First-principles data

| Crystal | Symmetry | Theory | Atomic volume [Å^3/atom] |
|---|---|---|---|
| Cr2Se2BrCl | Pmm2 | r²SCAN+rVV10 | 22.5 |
| Fe3Zn intermetallic | Pm-3n | PBE | 12.2 |